monoclinic PbVO3 [#11], spins alternating (010) planes by DFT (r2SCAN) -> largest spin moment on one atom 0.763 μB, energy relative to the ferromagnetic start 17.59 meV per V atom
HfZrVS6 [Cm], spins alternating (010) planes by HSE06+D3(BJ) -> largest spin moment on one atom 1.110 μB
monoclinic Sr2VO3 [#12] by AM05 -> largest spin moment on one atom 2.331 μB
tetragonal Cu2CrGeSe4 [#121] by hybrid DFT (HSE06) -> largest spin moment on one atom 3.680 μB